DFT results

Calculations on triclinic CeHf3O8 in No. 2 with r²SCAN+rVV10 yield a compression modulus of 150 GPa. With r²SCAN+rVV10, we obtain for hexagonal FeTa3S6 in No. 182 a ΔH_f of -1.2 eV per atom. With r2SCAN, we obtain for orthorhombic SrRhBi2 in No. 63 a maximum zone-center phonon frequency without the nonanalytic correction of 185 cm⁻¹, a frequency of the lowest-lying optical mode of 20 cm⁻¹ and a phonon ω_rms of 101.8 cm⁻¹. Calculations on alpha-tungsten disilicide with Ziman's formula (on r²SCAN's electron-phonon coupling, with PBEsol's spin-orbit correction) yield a phonon-limited TCR at 300 K (r2SCAN, including any SOC correction) of 0.420 % per K. With r2SCAN, we obtain for the orthorhombic Os2Ge3 (111) surface in No. 60 a surface energy γ of 1.9 J/m². Calculations on rhombohedral Bi3InS6 in No. 160 with strained cells' stresses (r²SCAN+rVV10) yield a longitudinal elastic stiffness given to AMSET of 59 GPa. With harmonic phonons in HSE06 (as a correction to r²SCAN's), we obtain for rhombohedral LiScS2 in No. 166 (element: Li) a 1D u_rms (Li, 0 K, HSE06) of 0.1088 Å and a 1D u_rms (Li, 298 K, HSE06) of 0.167 Å. Calculations on orthorhombic strontium yttrium oxide in No. 62 with r²SCAN with independent particles and HSE06's gap, at long wavelengths yield an independent-particle birefringence Δn in the long-wavelength limit of 0.034 and a n(0) (IPA) of 1.90. Calculations on monoclinic Sr2FeUO6 in No. 14 with r²SCAN+U yield a mass per unit volume of 6.68 g/cm³ and a decomposition energy ΔE_d (compound minus competing phases) of 19 meV/atom. With r2SCAN, we obtain for cubic MgZn3S4 in No. 215 a mass per unit volume of 3.56 g/cm³, a decomposition energy ΔE_d (compound minus competing phases) of 19 meV/atom and an E_coh per atom of 3.38 eV per atom. Calculations on Fe7Ni5 in Cmmm with r2SCAN yield a magnetic moment of 2.0 Bohr magnetons per atom. Calculations on orthorhombic ScSbS3 in No. 62 (temperature: 900, bands: hse06, carriers: holes, doping: 19) with AMSET without the carriers' screening of phonons (r²SCAN's bands fitted to HSE06's, with spin-orbit coupling) yield an AMSET-predicted Seebeck coefficient α at n_h = 10¹⁹ cm⁻³ and T = 900 K of 505 μV/K, a p-type PF_max (AMSET, 900 K) of 3.7 μW/(cm K²), a doping-optimised p-type AMSET power factor along the most favourable axis at 900 K of 9.4 μW/(cm K²), an AMSET p-type PF_best/PF_worst at 900 K and the optimal doping for the best axis of 12.4 and a figure of merit zT at 900 K and optimal hole doping, using an assumed value of κ_l of 0.28. Calculations on Ca3MoO6 in R-3 with an independent-particle absorption spectrum (r²SCAN, shifted to G0W0's gap) yield an E(α = 1 μm⁻¹) of 4.67 eV, a calculated absorption onset offset E_onset − E_g of 0.10 eV, a birefringence (λ = 589 nm) of 0.028 and an optical constant n at 589 nm of 2.05. Calculations on Sr4MgIn3 in Im-3m with r2SCAN yield a compression modulus of 28 GPa. Calculations on orthorhombic MgCrB4 in No. 55 with r²SCAN, harmonic yield an ω_max (r2SCAN) of 1014 cm⁻¹, a r2SCAN minimum phonon frequency ω_min over cell-doubling modes (< 0 if imaginary) of 86 cm⁻¹, an ω_upper/ω_lower of the lowest phonon gap (r2SCAN, 1 if none) of 1.03 and a harmonic vibrational heat capacity per unit volume at 298 K calculated with r2SCAN of 2.833 MJ/(m³·K). With r2SCAN, we obtain for cubic W6Fe6C in No. 227 a ΔH_f of 0.0 eV per atom. Calculations on CaGa2N2 in R-3m with AMSET without the carriers' screening of phonons (r²SCAN's bands fitted to HSE06's, with spin-orbit coupling) yield a ratio of POP to total scattering rate for holes in the pristine crystal at T = 300 K of 93 %, an AMSET p-type PF_best/PF_worst at 300 K and the optimal doping for the best axis of 7.9, a doping-optimised p-type AMSET power factor along the most favourable axis at 300 K of 17.9 μW/(cm K²), a p-type conductivity at p = 10¹⁹ cm⁻³ and 300 K (AMSET) of 159 S/cm and an AMSET-calculated mobility at 300 K for a hole concentration of 10¹⁹ cm⁻³ of 99 cm²/Vs. With isotropic Eliashberg theory in r²SCAN, we obtain for La4HgTe3 in Cmmm a superconducting T_c within the isotropic approximation to Eliashberg theory of 0.0 K. Calculations on monoclinic Hg5Re2O10 in No. 14 with r²SCAN+rVV10 yield a mass per unit volume of 8.77 g/cm³, a decomposition energy ΔE_d (compound minus competing phases) of -30 meV/atom and an E_coh per atom of 3.98 eV per atom. Calculations on orthorhombic RuSb in No. 62 with PBEsol yield a mass per unit volume of 10.20 g/cm³, a decomposition energy ΔE_d (compound minus competing phases) of 73 meV/atom and a DOS at the Fermi level of 1.10 per eV per atom. Calculations on β-gallium oxyhydroxide in No. 31 with Boltzmann equation in r²SCAN yield a ratio of coherence conductivity κ_c to total lattice thermal conductivity κ_L at 300 K (BTE with the r2SCAN functional) of 1.79 %, a κ_L,max/κ_L,min at 300 K (r2SCAN, BTE) of 1.74, a κ_lat along the lowest-conductivity axis (T = 300 K, BTE, r²SCAN) of 9.86 W m⁻¹ K⁻¹, a r2SCAN BTE mode-averaged phonon linewidth normalized by frequency at 300 K of 1.72 % and an average κ_L (r2SCAN, 300 K) of 12.5 W m⁻¹ K⁻¹. Calculations on tetragonal CuGa2AsSe2 in No. 119 with r²SCAN+rVV10 yield a compression modulus of 73 GPa. With PBEsol, from the optical spectrum, we obtain for NiAs-type ScTe in P63/mmc (wavelength: 555, thickness: 200) an intraband plasma frequency of 3.23 eV. With r²SCAN's bands fitted to HSE06's (with spin-orbit coupling), we obtain for orthorhombic MgZn2O3 in No. 36 an E_g used (HSE06+SOC) of 3.43 eV. Calculations on cubic Pd5Se8 in No. 216 with r²SCAN+rVV10 yield a compression modulus of 65 GPa. Calculations on cubic In3AlAs4 in No. 215 with r²SCAN+rVV10 yield a r2SCAN-BTE κ_l ∥ a at 300 K of 17.35 W m⁻¹ K⁻¹, a component of the lattice thermal conductivity tensor along b at 300 K (DFT-r2SCAN, BTE) of 17.35 W m⁻¹ K⁻¹, a c-axis κ_lat at 300 K from first-principles Boltzmann transport (r²SCAN) of 17.35 W m⁻¹ K⁻¹, a phonon mean free path at which the normalized cumulative κ_L reaches 0.5 (BTE with r2SCAN, T = 300 K) of 268.0 nm, an average LTC at 300 K excluding isotope scattering, from r2SCAN Boltzmann transport calculations of 17.38 W m⁻¹ K⁻¹ and a four-phonon (4ph) share of scattering among the phonons responsible for heat transport at 300 K from the Peierls–Boltzmann equation in r2SCAN of 14.3 %. Calculations on Ho4AsS3 in Pm-3m with r2SCAN yield a ΔH_f of -2.2 eV per atom. With r²SCAN+rVV10, we obtain for orthorhombic AgZnGaTe3 in No. 20 a modulus of rigidity (G) of 20 GPa and an E-modulus of 53 GPa. With MPB, on r²SCAN with the gap of HSE06, we obtain for tetragonal LiBeAs in No. 129 a smallest centre-to-centre separation of a waveguide pair at λ = 1550 nm of 1237 nm. Calculations on monoclinic Zn3TeSe2 in No. 9 with r²SCANh (remark: without LO-TO splitting) yield a highest optical phonon frequency at Γ of 218 cm⁻¹. With r²SCAN+rVV10, we obtain for monoclinic AgCuZrTe3 in No. 12 a mass per unit volume of 6.73 g/cm³, a decomposition energy ΔE_d (compound minus competing phases) of -6 meV/atom and an E_coh per atom of 4.05 eV per atom. Calculations on the monoclinic InGaSeS2 (100) surface in No. 9 with r2SCAN (remark: perhaps lowered by a distortion) yield a surface energy γ of 0.4 J/m².